When the reaction GaH₂Br(g) → GaHBr(g) + H(g) is calculated with ωB97M-V//ωB97X-D3(BJ) (remark: not checked against measurements), the BDE at 0 K is 3.28 eV.